DFT results

hafnium nitride (P6₃/mmc), at a pressure of 10 GPa / PET-OMAD-S (machine-learned potential) (remark: without LO-TO splitting) / top optical phonon 671 cm-1
zirconium nitride (P6₃/mmc), (11-20) in-plane biaxial strain of -1.5% / r²SCAN (remark: without LO-TO splitting) / top optical phonon 656 cm-1